DFT results

At the r2SCAN+rVV10 level, Im-3m Ra(100) on a P-3m1 La2O3(01-11) substrate shows a shortest distance across of 2.63 Å and an interface dipole of 0.68 eV.

At the r2SCAN+rVV10 level, Pm-3m YPt3(110) on a F-43m AlAs(110) substrate shows a shortest distance across of 2.39 Å and an interface dipole of 0.12 eV.

At the r2SCAN+rVV10 level, P4/mbm V3B2(201) on a Fd-3m Ge(110) substrate shows a shortest distance across of 2.09 Å and an interface dipole of -0.10 eV.

At the r2SCAN+rVV10 level, Fm-3m Th(111) on a R-3c LaAlO3(0001) substrate shows a shortest distance across of 2.25 Å and an interface dipole of 1.12 eV.

At the r2SCAN+rVV10 level, Pm-3m HfIr3(100) on a P4_2/nmc ZrO2(001) substrate shows a shortest distance across of 2.04 Å and an interface dipole of 0.62 eV.

According to r2SCAN+rVV10, Pm-3m SrTl(110) on a P6_3/mmc SrAgP(10-10) substrate has a shortest distance across of 2.72 Å and an interface dipole of -0.28 eV.

According to r2SCAN+rVV10, Fm-3m PtIn2(110) on a Fddd BaAu2P4(001) substrate has a shortest distance across of 2.41 Å.

According to r2SCAN+rVV10, Fm-3m Cs2GeF6(110) on a Fd-3m C(110) substrate has a shortest distance across of 2.57 Å.